Calculated properties

Formula, Space group, Case, Method, Remark, Enthalpy of formation [eV per atom], experiment
HgPdCs2I6, I4/mmm, -, DFT-PBEsol, doubtful: it includes the strain energy of another functional's geometry, -1.0, -
NbSiAs, P4/nmm, -, DFT-PBE, -, -0.6, -
In3Al3AsP5, Cm, -, DFT-r2SCAN, -, -0.5, -
NaO3Br, P2_13, -, MACE-MPA-0 (machine-learned potential), -, -0.8, "formation enthalpy -342.8 kJ/mol, or -0.7106 eV/atom"
BaTaS3, P63/mmc, -, DFT-PBEsol, -, -1.6, -
Sn3GeO8, I-42m, -, MACE-MPA-0 (machine-learned potential), -, -1.7, -
In3NAs2, P3m1, -, MACE-MPA-0 (machine-learned potential), -, 0.0, -
zinc-blende ZnO, -, -, DFT-r2SCAN, -, -1.7, "ZnO (zincite, P63mc): formation enthalpy -348.28 kJ/mol (298 K)"
ReK2I4Cl2, I4/mmm, -, DFT-r2SCAN, doubtful: it includes the strain energy of another functional's geometry, -1.1, -
SnHfSe3S, -, 2D slab, PET-MAD-S 1.6+D3(BJ) (machine-learned potential), -, -0.9, -
NaY2ScS4, C2/m, -, PET-OMat-S (machine-learned potential), -, -1.9, -
NiFeB2, Pmn2_1, -, DFT-PBE, -, -0.3, -
Al6N3As2P, P31m, -, DFT (LDA), -, -0.7, -
Fe2BaPAs, I4mm, -, SevenNet-l3i5 (machine-learned potential), -, -0.7, -
ZrHf5N6O3, Cm, -, DFT-PBEsol, -, -2.3, -
AlIn2Se3, -, 2D slab, DFT-PBEsol, -, -0.5, -
In2TeSe, P4/mmm, -, SevenNet-0 (machine-learned potential), -, -0.3, -
lithium gallium oxide (LiGaO2), P4/mmm, -, MACE-MPA-0 (machine-learned potential), -, -1.9, -
Nb2TaHf2N5, Imm2, -, DFT-r2SCAN, -, -1.5, -
HfSrTe6, Amm2, -, SevenNet-0 (machine-learned potential), doubtful: it includes the strain energy of another functional's geometry, -0.7, -
NbTi2Hf2N5, Imm2, -, SevenNet-0 (machine-learned potential), -, -1.6, -
MnPBr, Pca2_1, -, DFT-PBE, not the ground state, -0.1, -
hexagonal Na3P, P63/mmc, -, PBE+D3(BJ), doubtful: it includes the strain energy of another functional's geometry, -0.4, formation enthalpy -32 kcal/mol (Na3As type)
Al2Ga2AsSb3, Pm, -, PBE+D3(BJ), doubtful: it includes the strain energy of another functional's geometry, -0.1, -
PtPd3GeSi3, Pm, -, DFT-PBE, -, -0.5, -
In2Te2S, Cm, -, DFT (LDA), doubtful: it includes the strain energy of another functional's geometry, -0.3, -
Nb2LiO5, Pmmn, -, DFT-r2SCAN, -, -2.7, -
InAlP2, Cm, -, DFT-PBE, -, -0.4, -
C40 tantalum disilicide, P6_222, -, PET-OMAD-S (machine-learned potential), -, -0.6, formation enthalpy -27.9 kcal/mol (298 K)
SnMgSTe, R3m, -, DFT-r2SCAN, doubtful: it includes the strain energy of another functional's geometry, -0.7, -
Sn3GeSi8, P1, -, DFT-PBEsol, -, 0.1, -
Sn4Mg3CdO8, -, sheet, MACE-MPA-0+D3(BJ) (machine-learned potential), -, -1.6, -